H-covered Si(110), band of the Ge-H stretch of GeH bonded to Ge and two Si (2 modes per cell) at the reacting site before the step H* + H* → H2(g) (at two bonded surface atoms (Ge-H and Ge-H)), 1.3 nm² cell by r²SCAN+rVV10 => avg. bond length (stretching bonds) 1.540 Å, axial component of the bond's Cartesian interatomic force constant 14.9 eV/Å²
Q³ α-cristobalite SiO2(101) surface (4.9 SiOH nm⁻²), band of the Si-O stretch of OH bonded to Si (mixed with the bend of OH bonded to Si; motion of the slab's own bonds; 4 modes per cell) at the reacting site before the step O-H* + Si(nPr)(OMe)3 → O-Si(nPr)(OMe)2* + MeOH, cell area 1.6 nm² by rev-vdW-DF2 => avg. bond length (stretching bonds) 1.645 Å
otherwise H-covered Ge(110), band of the Ge-H stretch of GeH bonded to three Ge (2 modes per cell) at the reacting site before the step H2S(g) → SH* + H* (at two bonded surface atoms (bare Ge and bare Ge)), 1.4 nm² cell by PBEsol => avg. bond length (stretching bonds) 1.555 Å
hydroxylated α-Al2O3(0001), with 15.3 bridging OH per nm², band of the Al-O stretch of OH bonded to two Al (mixed with the motion of the slab's own bonds; one mode per cell) at the reacting site before the step O-HfCl3* + H2O → O-HfCl2(OH)* + HCl (earlier: HfCl4 binds at O-H and loses Cl as HCl), 1.4 nm² cell by rev-vdW-DF2 => avg. bond length (stretching bonds) 1.813 Å